DFT results

When a S vacancy in Cu1 La1 S2 in P2_1/c, monoclinic (site 4e at 0.42 0.12 0.72, in the growth that favours it most) is calculated with r2SCAN with HSE06 band edges (remark: further charges may be stable), the E_f(q = +2, E_F = E_VBM) is 0.47 eV, the E_f(q = +1, E_F = E_VBM) is 1.70 eV, the E_f(q = 0, E_F = E_VBM) is 2.81 eV, the E_f(q = -1, E_F = E_VBM) is 4.65 eV and the E_f(q = -2, E_F = E_VBM) is 6.64 eV.
When Cl replacing O in Ba1 Mg1 O2 in Cmcm, orthorhombic (site 4c at 0 0.69 0.25, in the growth that favours it most) is calculated with r2SCAN with HSE06 band edges, the E_f(q = +1, E_F = E_VBM) is -2.00 eV and the E_f(q = 0, E_F = E_VBM) is 2.65 eV.
When S replacing Se in B2 Ba1 Se6 in Cmce, orthorhombic (site 8f at 0 0.1 0.36, in the growth that favours it most) is calculated with r2SCAN with HSE06 band edges (remark: further charges may be stable), the E_f(q = 0, E_F = E_VBM) is 0.11 eV.
We ran r2SCAN+rVV10 with HSE06 band edges on P on Si's site in ZnSiSb2 in I-42d (in the growth that favours it most) and found that its E_f(q = +1, E_F = E_VBM) is 1.02 eV, its E_f(q = 0, E_F = E_VBM) is 1.66 eV, its E_f(q = -1, E_F = E_VBM) is 2.57 eV and its E_f(q = -2, E_F = E_VBM) is 3.85 eV.
When a Ca vacancy in Ca1 Ge1 Li2 O4 in I-42m, tetragonal (in the growth that favours it most) is calculated with r2SCAN with HSE06 band edges, the E_f(q = +2, E_F = E_VBM) is 3.54 eV, the E_f(q = -1, E_F = E_VBM) is 5.34 eV and the E_f(q = -2, E_F = E_VBM) is 7.22 eV.
We ran r2SCAN with HSE06 band edges on a Sr-on-In antisite in double perovskite Sr2InNbO6 in P2_1/c, monoclinic (in the growth that favours it most) (remark: further charges may be stable) and found that its E_f(q = +1, E_F = E_VBM) is 1.73 eV, its E_f(q = 0, E_F = E_VBM) is 2.03 eV and its E_f(q = -1, E_F = E_VBM) is 3.09 eV.
We ran r2SCAN+rVV10 with HSE06 band edges on interstitial S in 1T-TiS2 in P-3m1, trigonal (in the growth that favours it most) (remark: further charges may be stable) and found that its E_f(q = +4, E_F = E_VBM) is 0.06 eV, its E_f(q = +2, E_F = E_VBM) is 1.23 eV and its E_f(q = 0, E_F = E_VBM) is 1.66 eV.
We ran r2SCAN with HSE06 band edges on a Si vacancy in petedunnite (CaZnSi2O6) (in the growth that favours it most) and found that its E_f(q = +2, E_F = E_VBM) is 2.64 eV, its E_f(q = +1, E_F = E_VBM) is 3.42 eV, its E_f(q = 0, E_F = E_VBM) is 4.77 eV, its E_f(q = -1, E_F = E_VBM) is 7.17 eV, its E_f(q = -3, E_F = E_VBM) is 13.10 eV and its E_f(q = -4, E_F = E_VBM) is 18.24 eV.